DFT results

- monoclinic Rb2KCu3Cl6 (space group C2/m): GGA-PBEsol static dielectric constant 3.5
- tetragonal K2TlInCl8 (space group I-4): r²SCAN static dielectric constant 7.4